{"compound": "zinc-blende GaAs", "system": "Si–Si defect pair (Si_As–Si_As), charge -1, spin 1/2, about C2v symmetry, nucleus: As with 4 Ga at 2.45 to 2.46 Å, 8.05 Å from the atom with the most spin, mean of 2 alike", "method": "DD-PBE0 on HSE06 geometries", "remark": "probably depends on the cell's size; the isotropic part lacks core polarization", "isotropic ⁷⁵As hyperfine coupling a [MHz]": 0.11, "axial ⁷⁵As hyperfine coupling b (A∥ = a + 2b) [MHz]": 8.27}